Calculated properties

Within r2SCAN meta-GGA, LaNiO6Br (P312) (remark: not the ground state; doubtful: two programs disagree under PBEsol) is found to have a total magnetic moment per atom of 0.22 Bohr magnetons per atom.
Na6Si2O7 (P2/c) was studied in evGW0@r2SCAN, where its calculated Eg (direct) equals 6.630 eV.